Computed values

Calculations on monoclinic Rb₃KZn₂Pb₂ (No. 6) with r2SCAN yield an electron mass (along b) of 0.35 m_e, an electron mass (at 4° from [10−1]) of 0.36 m_e and an electron mass (at 2° from [101]) of 0.93 m_e. With r2SCAN, we obtain for NaLu(CO3)2 (C2/c) an electron mass (at 5° from [101]) of 1.1 m_e, an electron mass (along b) of 1.1 m_e and an electron mass (at 10° from [10−1]) of 2.5 m_e. Calculations on monoclinic PTO (No. 12) with r²SCAN+rVV10 yield an electron mass (at 11° from c) of 0.42 m_e, an electron mass (along b) of 0.62 m_e and an electron mass (at 11° from the normal to the bc plane) of 1.8 m_e. Calculations on orthorhombic KBaPS₄ (No. 62) with r²SCAN+rVV10 yield an electron mass (along b) of 0.59 m_e, an electron mass (along c) of 0.82 m_e and an electron mass (along a) of 1.2 m_e. Calculations on triclinic C₁₃H₁₂F₃IN₂ (No. 2) with r²SCAN+rVV10 yield an electron mass (at 2° from [01−1]) of 4.9 m_e, an electron mass (at 10° from [111]) of 27 m_e and an electron mass (at 13° from the normal to the bc plane) of 45 m_e. With r2SCAN, we obtain for orthorhombic CsBeF₃ (No. 62) an electron mass (along c) of 0.47 m_e, an electron mass (along b) of 0.56 m_e and an electron mass (along a) of 0.57 m_e. With r2SCAN, we obtain for monoclinic LiAg₂GaF₆ (No. 14) an electron mass (along a) of 0.48 m_e, an electron mass (along b) of 0.50 m_e and an electron mass (normal to the ab plane) of 0.50 m_e. With r2SCAN, we obtain for rhombohedral La₃BiO₆ (No. 148) an electron mass (in the ab plane) of 6.2 m_e and an electron mass (along c) of 1.7 m_e. With r2SCAN, we obtain for Ba2Zn2(PO4)2(TeO3) (P21/c) an electron mass (at 4° from a) of 8.6 m_e, an electron mass (along b) of 16 m_e and an electron mass (at 4° from the normal to the ab plane) of 18 m_e. Calculations on triclinic C₂₂H₃₂Cl₂Cu₂N₆O₁₀ (No. 2) with r²SCAN+rVV10 yield an electron mass (along b) of 41 m_e. Calculations on monoclinic MnS₆Br₂ (No. 12) with r²SCAN+rVV10 yield an electron mass (along b) of 0.52 m_e, an electron mass (at 5° from [10−1]) of 0.60 m_e and an electron mass (at 29° from the normal to the ab plane) of 7.9 m_e. Calculations on triclinic C₁₄H₈Br₆ (No. 2) with r²SCAN+rVV10 yield an electron mass (at 25° from a) of 2.0 m_e, an electron mass (at 12° from [11−1]) of 5.3 m_e and an electron mass (at 19° from b) of 8.8 m_e. Calculations on orthorhombic BaCuInS₃ (No. 63) with r2SCAN yield an electron mass (along a) of 0.26 m_e, an electron mass (along b) of 0.32 m_e and an electron mass (along c) of 0.40 m_e. Calculations on TlBa3RhO6 (R-3c) with r2SCAN yield an electron mass (in the ab plane) of 0.69 m_e and an electron mass (along c) of 0.51 m_e. Calculations on orthorhombic Y₂Te₂S (No. 72) with r²SCAN+rVV10 yield an electron mass (along b) of 0.28 m_e, an electron mass (along c) of 0.36 m_e and an electron mass (along a) of 1.1 m_e. With r²SCAN+rVV10, we obtain for monoclinic C₆H₁₁NO₃S (No. 5) an electron mass (at 2° from a) of 1.7 m_e, an electron mass (along b) of 2.1 m_e and an electron mass (at 2° from the normal to the ab plane) of 32 m_e.